## SrSe2O5 (P-1), holes
HSE06 with spin–orbit coupling results
remark: The holes are so heavy that they may hop rather than move in bands, which the calculation assumes
Seebeck coefficient at 300 K (doping 1e+18 per cm³): 664 μV/K
Seebeck coefficient at 300 K (doping 1e+19 per cm³): 466 μV/K
Seebeck coefficient at 300 K (doping 1e+20 per cm³): 268 μV/K
Seebeck coefficient at 300 K (doping 1e+21 per cm³): 82 μV/K

## AgCuHgSiS4 (I-4), valence-band holes
r2SCAN with spin–orbit coupling results
remark: The undoped crystal's own electrons and holes change the coefficient by 10 μV/K or more up to 10¹⁸ per cm³ at 600 K and up to 10¹⁹ at 900 K, and the second set's often at heavier doping and lower temperature too. Those values, of which some even have their sign reversed, hang on the gap, and on giving electrons and holes the same relaxation time. r2SCAN usually makes a gap too narrow. HSE06 gives these bands a gap of 1.45 eV
Seebeck coefficient at 300 K (doping 1e+18 per cm³): 637 μV/K
Seebeck coefficient at 300 K (doping 1e+19 per cm³): 442 μV/K
Seebeck coefficient at 300 K (doping 1e+20 per cm³): 267 μV/K
Seebeck coefficient at 300 K (doping 1e+21 per cm³): 128 μV/K